Formula	Space group	Method	Result
Cs2BaPbSb2	Pmc21	r²SCAN+rVV10	n-type DOS effective mass 1.2 m_e; Nc at 300 K 3.4e+19 cm^-3; CB1–CB2 separation 0.15 eV; mh* 0.58 m_e; valence band DOS mass 0.91 m_e; Nv at 300 K 2.2e+19 cm^-3
jarosite (KFe3S2O14H6)	-	r²SCAN+U	n-type DOS effective mass 8.3 m_e; Nc at 300 K 6e+20 cm^-3; energy separation to the next conduction band of the same spin 0.00 eV; energy offset to the CBM of the other spin channel 0.20 eV; mh* 1.7 m_e; valence band DOS mass 1.7 m_e
(ClO2)SbF6	P2/c	r²SCAN+rVV10	n-type DOS effective mass 7.5 m_e; Nc at 300 K 5.1e+20 cm^-3; CB1–CB2 separation 0.00 eV; mh* 15 m_e; valence band DOS mass 19 m_e; Nv at 300 K 2e+21 cm^-3
YLi2RbCl6	No. 148	r²SCAN+rVV10	n-type DOS effective mass 8.5 m_e; Nc at 300 K 6.3e+20 cm^-3; CB1–CB2 separation 0.01 eV; mh* 4.1 m_e; valence band DOS mass 8.7 m_e; Nv at 300 K 6.4e+20 cm^-3
KTaSi3O9	P-6c2	r2SCAN meta-GGA	n-type DOS effective mass 8.6 m_e; Nc at 300 K 6.4e+20 cm^-3; CB1–CB2 separation 0.00 eV; mh* 2.6 m_e; valence band DOS mass 6.5 m_e; Nv at 300 K 4.1e+20 cm^-3
Li2PbGeTe4	Cm	r²SCAN+rVV10	n-type DOS effective mass 0.72 m_e; Nc at 300 K 1.5e+19 cm^-3; CB1–CB2 separation 0.81 eV; mh* 0.52 m_e; valence band DOS mass 0.53 m_e; Nv at 300 K 9.6e+18 cm^-3
huntite-type YGa3(BO3)4	R32	r2SCAN meta-GGA	n-type DOS effective mass 0.60 m_e; Nc at 300 K 1.2e+19 cm^-3; CB1–CB2 separation 0.54 eV; mh* 5.2 m_e; valence band DOS mass 7.9 m_e; Nv at 300 K 5.6e+20 cm^-3
Al8ScLa7O24	No. 221	r2SCAN meta-GGA	n-type DOS effective mass 2.5 m_e; Nc at 300 K 9.8e+19 cm^-3; CB1–CB2 separation 0.00 eV; mh* 1.6 m_e; valence band DOS mass 5.9 m_e; Nv at 300 K 3.6e+20 cm^-3
C15H10BrFO2S	No. 2	r²SCAN+rVV10	n-type DOS effective mass 3.2 m_e; Nc at 300 K 1.5e+20 cm^-3; CB1–CB2 separation 0.19 eV; mh* 6.3 m_e; valence band DOS mass 6.4 m_e; Nv at 300 K 4e+20 cm^-3
C10H16CoN2O4S4	No. 14	r²SCAN+rVV10	n-type DOS effective mass 8.4 m_e; Nc at 300 K 6.1e+20 cm^-3; energy separation to the next conduction band of the same spin 0.00 eV; energy offset to the CBM of the other spin channel 1.02 eV; mh* 11 m_e; valence band DOS mass 6.8 m_e
CoLa4Cl5	No. 12	r²SCAN+rVV10	n-type DOS effective mass 1.3 m_e; Nc at 300 K 3.7e+19 cm^-3; CB1–CB2 separation 0.45 eV; mh* 2.2 m_e; valence band DOS mass 3.9 m_e; Nv at 300 K 2e+20 cm^-3
ZnCuBa2O4	No. 123	r2SCAN meta-GGA	n-type DOS effective mass 2.0 m_e; Nc at 300 K 7.2e+19 cm^-3; energy separation to the next conduction band of the same spin 0.89 eV; mh* 0.50 m_e; valence band DOS mass 2.2 m_e; Nv at 300 K 8e+19 cm^-3
IrAsSe	P213	r2SCAN meta-GGA	n-type DOS effective mass 0.97 m_e; Nc at 300 K 2.4e+19 cm^-3; CB1–CB2 separation 0.30 eV; mh* 0.52 m_e; valence band DOS mass 2.8 m_e; Nv at 300 K 1.2e+20 cm^-3
C16H24Cl4N2Pd	No. 5	r²SCAN+rVV10	n-type DOS effective mass 8.2 m_e; Nc at 300 K 5.9e+20 cm^-3; CB1–CB2 separation 1.62 eV; mh* 8.3 m_e; valence band DOS mass 16 m_e; Nv at 300 K 1.5e+21 cm^-3
Rb2PbCl2F4	I4/mmm	r²SCAN+rVV10	n-type DOS effective mass 0.96 m_e; Nc at 300 K 2.4e+19 cm^-3; CB1–CB2 separation 3.82 eV; mh* 16 m_e; valence band DOS mass 23 m_e; Nv at 300 K 2.7e+21 cm^-3
SnZnF4	No. 2	r2SCAN meta-GGA	n-type DOS effective mass 0.73 m_e; Nc at 300 K 1.6e+19 cm^-3; CB1–CB2 separation 0.62 eV; mh* 1.6 m_e; valence band DOS mass 2.7 m_e; Nv at 300 K 1.1e+20 cm^-3